With DFT (PBEsol), we obtain for rhombohedral W7Ni6 in #166 a lowest optical phonon at the zone centre (negative if imaginary) of 74.50 cm⁻¹. Calculations on the neutral point defect V_In (next to 6 Pd) in monoclinic PdIn in #12 (30-atom cell, In-rich) with DFT (r2SCAN) yield a formation energy of 1.52 eV. Calculations on Ti5Zn2Al in I4/mmm with DFT (PBEsol) (remark: without LO-TO splitting) yield a highest zone-center phonon of 322 cm-1. With OFR2, we obtain for Rh2Pt5 in C2/m a calculated band gap of 0.00 eV. With WC, we obtain for the orthorhombic MoCo2 (001) surface in #63 (8.2 Å film) (remark: doubtful: it includes the strain energy of another functional's geometry) a surface energy of 3.07 J/m2. With DFT (PBEsol), we obtain for the point defect Ge_Al in tetragonal CoAl2 in #123 (1 in 16) a substitution energy of 0.39 eV. With DFT (r2SCAN), we obtain for the tetragonal WCo8 (001) surface in #139 (7.0 Å film) a density of states within about 0.2 eV of the Fermi level of 0.788 states/eV per atom, a spin polarisation near the Fermi level of -54.46 % and a largest spin moment on one atom of 1.890 μB. Calculations on the point defect Cs_Ba in orthorhombic Ba2Se3 in #36 (1 in 12) with DFT (r2SCAN) yield a net spin moment of the cell of 1 μB and a largest spin moment on one atom of 0.171 μB. With hybrid DFT (HSE06), we obtain for the tetragonal FrK2NbO4 (100) surface in #121 (6.5 Å film) a calculated band gap of 4.30 eV. Calculations on C substituting for N (next to 3 W and 3 Y) in YWN2 in Pnma (1 in 16) with DFT (PBEsol) yield a substitution energy of 1.95 eV. Calculations on monoclinic Pb2PdCl6 in #14 with hybrid DFT (HSE06) yield a calculated widest gap near the Fermi level of 2.983 eV and a calculated gap between filled and empty levels of 2.983 eV. Calculations on a neutral Ta-on-Ru antisite in Ta2RuFe3 in P63/mmc (36-atom cell) with hybrid DFT (HSE06) (remark: doubtful) yield a net spin moment of the cell of 51.88 μB.